the reactant complex of the gas-phase protolysis Ru(Me-amd)2(CO)2 + (CH3)3CNH2 → Ru((CH3)3CNH)(Me-amd)(CO)2 + HMe-amd (singlet; HMe-amd: N,N'-dimethylacetamidine, Me-amd: N,N'-dimethylacetamidinate) was studied in ωB97X-D3(BJ), where its Ru-N distance (bond that the reaction breaks) equals 2.09 Å, its Ru-N Mayer bond order (bond that the reaction breaks) equals 0.58, its H-N distance (bond that the reaction breaks) equals 1.04 Å, its H-N Mayer bond order (bond that the reaction breaks) equals 0.88, its Ru-N distance (bond that the reaction forms) equals 2.18 Å and its Ru-N Mayer bond order (bond that the reaction forms) equals 0.42.